Computed values

crystal & space group & system & functional & remark & result & expt. \\
\hline
galena (lead sulfide) & - & interstitial Cu atom (Cu$_{i}$) & r2SCAN+rVV10 & - & Bader charge on Cu for defect charge state q = +1 0.43 e & - \\
amorphous InGaZnO_x (In/Ga/Zn molar ratio 3/1/2) & - & O atom (bonded to 4 In; 2.93 Å from the defect) at an O vacancy holding one H (charge +1; as H on metal; the missing O was bonded to 3 In and 1 Ga; nearest metals Ga at 1.9 Å, In at 2.2 Å, In at 2.3 Å, In at 2.7 Å and Zn at 3.0 Å) & r²SCAN & not checked against measurements; a learned potential made the glass; without the cell's charged background, about 0.2 eV higher per unit of positive charge; with the core hole its sign may differ & ΔE$_B$(O 1s, initial state) with respect to the pristine-film O average -0.07 eV; initial-state O 1s core-level binding energy shift relative to the same atom in the defect-free structure -0.04 eV & - \\
orthorhombic rhodium silicide & No. 62 & - & RPBE on r2SCAN geometries & - & E$_f$ -0.79 eV atom⁻¹ & RhSi (P213): formation enthalpy -122.17 kJ/mol \\
N$_2$H$_4$(ads) → NH$_2$NH(ads) + H(ads) on Mo(321) at a F precoverage of 10.8 nm⁻² & - & slab area 1.11 × 10⁻¹⁴ cm² per cell & harmonic transition-state theory on optB88-vdW//rev-vdW-DF2 & the same calculation in rev-vdW-DF2 missed its lab check on clean surfaces' barriers; the layer rearranges into a higher form than its reference, and a lower one may exist & log10 of the forward rate constant in s⁻¹ at 200 °C 4.1; log10 of the forward rate constant in s⁻¹ at 300 °C 5.6; log10 of the forward rate constant in s⁻¹ at 400 °C 6.6 & - \\
C on O's site with added H near the interface of amorphous Al2O3 on amorphous InGa3Zn2O8 & - & 5.9 Å into the amorphous InGa3Zn2O8 from interface 1 & r²SCAN & one site in one model; one charge is only metastable; the glass itself may hold the carrier; the passivant doesn't stay bonded at the defect; includes a wider rearrangement of the stack; an unsure charge correction; its depth differs with its charge; the same calculation in HSE06 missed its lab check & Fermi level above the amorphous InGa$_3$Zn$_2$O$_8$ VBM at which charge states +7 and +5 have equal formation energy 2.11 eV & - \\
OOH(ads) on C$_2$H$_5$-precovered Ru(0001) with a C$_2$H$_5$ areal density of 5.9 × 10^14 cm⁻² & - & slab area 1.02 × 10⁻¹⁴ cm² per cell & RPBE//rev-vdW-DF2 & the same calculation in rev-vdW-DF2 missed its lab check on clean surfaces; an adsorbed state may be short-lived & energy of formation from H$_2$O(g) and H$_2$(g) 4.21 eV & - \\
Fe at the coincidence interface of Cu(111) with Ti-terminated TiN(111) & - & one solute atom per 0.66 nm², matched at 4:3 surface cells, rotated by 30°, TiN strained by -2.4% and -2.4% & GGA-PBEsol & the same calculation in r2SCAN missed its lab check; an idealized interface, with no sites tried inside the TiN; the conductor would break within itself first & change in ideal work of separation per segregant atom, Rice-Wang thermodynamic model, segregant on the Cu fracture surface (negative if embrittling) 0.42 eV & - \\
Al$_{0.25}$Ga$_{0.75}$N/Si$_3$N$_4$ heterostructure formed on the polar surfaces of Al$_{0.25}$Ga$_{0.75}$N & - & Ga atom (bonded to 4 N at 1.94 to 1.96 Å; 4.3 Å from the defect's centre; 5.9 Å into the Al0.25Ga0.75N from the interface at the metal face (0001) of Al0.25Ga0.75N) at interstitial H (charge +1; 3.9 Å into the Al0.25Ga0.75N from the interface at the metal face (0001) of Al0.25Ga0.75N) in a stack & HSE06 ΔSCF & atoms' shifts narrowly missed their lab check; one small model of the interface & Ga 2p core-level shift relative to the mean binding energy inside defect-free Al$_{0.25}$Ga$_{0.75}$N 0.27 eV & - \\
elementary step TaI$_5$* → TaI$_4$* + I* on the I-precovered (6.5 per nm²) Si-terminated TaSi$_2$(10$\bar{1}$2) surface & - & slab area 1.53 × 10⁻¹⁴ cm² per cell & RPBE//rev-vdW-DF2 & the surface itself rearranges; the search may have missed a lower arrangement of the layer; the barrier may be too low, as DFT didn't follow the whole path & apparent activation energy relative to the gas-phase reactant 1.52 eV & - \\
an S vacancy near the interface of amorphous HfO2 on monolayer WS2 & - & 1.5 Å into the monolayer WS2 from interface 1 & HSE06+D3(BJ) & one site in one model; this method missed its lab check & CTL (0/-1) referenced to the VBM of single-layer WS$_2$ 1.53 eV & - \\
aqueous H$_3$PO$_4$ cleavage of the B-N bond of the B(NH$_2$)$_2$-NHB(NH$_2$)$_2$ cluster, a model of boron nitride & - & 1 M etchant, 3 more waters treated explicitly, associative channel & r2SCAN-D4/SMD//B3LYP-D4 & this method missed its lab check & G(INT3, adduct) − G(separated reactants) at 25 °C -40.8 kJ/mol; ΔG(TS4) vs. separated reactants (B–N cleavage, 25 °C) -14.8 kJ/mol; free energy of the product complex with respect to the isolated reactants at 25 °C -108.0 kJ/mol & - \\
rhombohedral Bi$_3$SbTe$_6$ & No. 166 & H at the Te position (H$_{Te}$), ordered-alloy host, Wyckoff position 6c, coordinated by 3 Bi atoms (mean bond length 3.07 Å), growth limit most favourable to the defect, Δμ(H) = -0.71 eV, Δμ(Te) = -0.22 eV vs. the elemental phases & r2SCAN+rVV10 with HSE06 band edges & not checked against measurements & defect formation energy E^f for a mid-gap Fermi level 2.39 eV & - \\